formula & symmetry & functional & remark & magnetization M [μB per atom] \\
\hline
CaCo$_2$RhB$_2$ & Cmmm & r2SCAN & - & 0.00 \\
Ca$_2$CuFeO$_3$S & P4/nmm & r2SCAN & - & 0.00 \\
RbNaTe & P4/nmm & r2SCAN+rVV10 & - & 0.00 \\
UTi$_2$H$_6$ & R3 & r2SCAN & - & 0.27 \\
NdZn$_2$Si$_2$ & I4/mmm & r2SCAN & 4f moments left out & 0.00 \\
MgB2 & I41/amd & r2SCAN & - & 0.00 \\
Na$_3$Nb$_3$O$_6$(BO$_3$)$_2$ & Pc & r2SCAN & - & 0.00 \\
LiMo$_2$O$_4$ & P-1 & r2SCAN+U & - & 0.00 \\
Mn$_3$S$_{14}$ & P-1 & PBE & - & 0.00 \\
CsTlSe$_2$ & I-4m2 & HSEsol & - & 0.00 \\
MgCoF$_6$ & P-31c & r2SCAN+U & - & 0.00 \\
MgI2 & Cmce & r2SCAN+rVV10 & - & 0.00 \\
AgMn(SeO$_3$)$_2$ & P-1 & r2SCAN & - & 0.00 \\
RbSbO$_2$ & C2/c & PBEsol & - & 0.00 \\
SrLaMg2 & Fm-3m & PBE & - & 0.00 \\
AlPO4 & C2/m & r2SCAN+rVV10 & - & 0.00 \\
ScNiBeN & P4/nmm & PBE & - & 0.00 \\
1T-NiTe$_2$ & P-3m1 & r2SCAN+rVV10 & - & 0.00 \\
BaSrMn$_2$As$_4$ & Amm2 & r2SCAN & - & 0.00 \\
Li5(HF2)F4 & C2 & HSE06 & - & 0.00 \\
Ba2SrCl6 & P-62m & r2SCAN+rVV10 & - & 0.00 \\
Tl2ZnF8 & C2/m & r2SCAN+rVV10 & - & 0.00 \\
β-HfNI & - & r2SCAN+rVV10 & - & 0.00 \\
Ta$_4$MnFe$_3$ & P4/mmm & r2SCAN & - & 0.37 \\